Calculated properties

| Compound | Symmetry | System | Functional | Remark | Result |
|---|---|---|---|---|---|
| IrO2 | P42/mnm | dissolved Re, chemical potentials bounded by the elemental phases or spontaneous vacancy formation, competing compounds not considered | PBEsol on r2SCAN geometries | not checked against measurements | equilibrium interstitial diffusion activation energy Q in the Ir-rich limit, measured from its lowest-energy site 6.82 eV; equilibrium interstitial diffusion activation energy Q in the O-rich limit, measured from its lowest-energy site 9.48 eV |
| ZrSi2 | Cmcm | dissolved Ru, chemical potentials bounded by the elemental phases or spontaneous vacancy formation, competing compounds not considered | PBEsol on r2SCAN geometries | not checked against measurements | equilibrium interstitial diffusion activation energy Q in the Zr-rich limit, measured from its lowest-energy site 3.49 eV; equilibrium interstitial diffusion activation energy Q in the Si-rich limit, measured from its lowest-energy site 3.49 eV |
| VN | P-6m2 | dissolved Ir, rich limits set by the pure elements or spontaneous vacancies, ignoring other compounds | PBEsol on r2SCAN geometries | not checked against measurements; this route is in doubt | equilibrium interstitial diffusion activation energy Q in the V-rich limit, measured from its lowest-energy site 9.47 eV; equilibrium interstitial diffusion activation energy Q in the N-rich limit, measured from its lowest-energy site 12.22 eV |
| MoC | P-6m2 | dissolved Sn, chemical potentials bounded by the elemental phases or spontaneous vacancy formation, competing compounds not considered | RPBE on r2SCAN geometries | not checked against measurements | equilibrium interstitial diffusion activation energy Q in the Mo-rich limit, measured from its lowest-energy site 9.00 eV; equilibrium interstitial diffusion activation energy Q in the C-rich limit, measured from its lowest-energy site 9.37 eV |
| Ta2N | P-31m | dissolved Ir, chemical potentials bounded by the elemental phases or spontaneous vacancy formation, competing compounds not considered | r²SCAN | not checked against measurements; a lower, disordered structure isn't counted; this route is in doubt | equilibrium interstitial diffusion activation energy Q in the Ta-rich limit, measured from its lowest-energy site 4.99 eV; equilibrium interstitial diffusion activation energy Q in the N-rich limit, measured from its lowest-energy site 6.53 eV |
| Ti5Si3 | P63/mcm | dissolved Mg, rich limits set by the pure elements or spontaneous vacancies, ignoring other compounds | optB86b-vdW on r2SCAN geometries | not checked against measurements | equilibrium interstitial diffusion activation energy Q in the Ti-rich limit, measured from its lowest-energy site 2.22 eV; equilibrium interstitial diffusion activation energy Q in the Si-rich limit, measured from its lowest-energy site 3.46 eV |
| TiSi2 | Cmcm | dissolved Al, chemical potentials bounded by the elemental phases or spontaneous vacancy formation, competing compounds not considered | optB86b-vdW on r2SCAN geometries | not checked against measurements | equilibrium interstitial diffusion activation energy Q in the Ti-rich limit, measured from its lowest-energy site 6.15 eV; equilibrium interstitial diffusion activation energy Q in the Si-rich limit, measured from its lowest-energy site 5.30 eV |